With MACE-MPA-0 (machine-learned potential), we obtain for CuNiTi2 (P2_1/m, No. 11) (uniaxial [001] strain of -0.75%) a strain-induced change in total energy of 0.415 meV/atom and a σ (uniaxial, tension positive) of -1.264 GPa. With r²SCAN, we obtain for Y2OTe2 (P-6m2) (+1% uniaxial strain along [0001]) an average transverse strain of -0.119 %. With PET-OMat-S (machine-learned potential), we obtain for CuLaO3Rb (Imm2, No. 44) (at 2 GPa) a mean atomic volume of 15.6 Å³ per atom. With PBEsol, we obtain for CoFe2Ni (P2/m, No. 10) (uniaxial [010] strain of -2%) a maximum first-shell bond length around nickel of 2.439 Å and an average transverse strain of 1.065 %.